Calculated properties

rhombohedral Cs3EuF6 (R-3m) by r2SCAN => E_f -3.34 eV per atom
CaNi2Si (P63/mmc) by r2SCAN => E_f -0.55 eV per atom
monoclinic C4H4N8 (P2_1/c) by r2SCAN+rVV10 => E_f 0.36 eV per atom
tetragonal Sc2AgAu2Zn3 (P-4m2) by r2SCAN => E_f -0.47 eV per atom
Sc6FeSb2 (P-62m) by r2SCAN => E_f -0.61 eV per atom
monoclinic In5Bi2 (C2/m) by r2SCAN+rVV10 => E_f 0.02 eV per atom
C4H8AgFN8 (P-1) by r2SCAN+rVV10 => E_f -0.25 eV per atom
rhombohedral scandium monoxide (ScO) (R-3m) by r2SCAN => E_f -3.12 eV per atom